DFT results

* pristine TiN(100), reaction C2H2N3* + H2 → triazole + H* at a full inhibitor layer of 1,2,4-triazole (bound by triazole → C2H2N3* + ½ H2; 5.6 per nm²), 1.78 nm² cell, gas at 10 Pa: transition-state theory on r2SCAN+rVV10 (remark: this method missed its lab check on layers' densities and losses; a higher saddle may lie on the way; the loss may only thin the layer; the top comes before the co-reactant splits) log10 of the net rate per site in s⁻¹, ignoring competing reactions (150 °C) -16.3, log10 of the net rate per site in s⁻¹, ignoring competing reactions (250 °C) -11.7, log10 of the net rate per site in s⁻¹, ignoring competing reactions (350 °C) -8.5, log10 of the net rate per site in s⁻¹, ignoring competing reactions (450 °C) -6.3
* OH-terminated amorphous HfO$_{2}$ (6.7 OH nm⁻²), reaction C2H5S2* + H* → ethanedithiol at a full inhibitor layer of 1,2-ethanedithiol (bound by ethanedithiol + OH* → C2H5S2* + H2O; 3.3 per nm²), 1.19 nm² cell: transition-state theory on optB88-vdW//r2SCAN+rVV10 (remark: r2SCAN+rVV10 missed its lab check on layers' densities and losses; one patch of a glass that a learned potential made; the loss may only thin the layer) log10 of the net rate per site in s⁻¹, ignoring competing reactions (150 °C) -1.0, log10 of the net rate per site in s⁻¹, ignoring competing reactions (250 °C) 2.6, log10 of the net rate per site in s⁻¹, ignoring competing reactions (350 °C) 5.1, log10 of the net rate per site in s⁻¹, ignoring competing reactions (450 °C) 6.8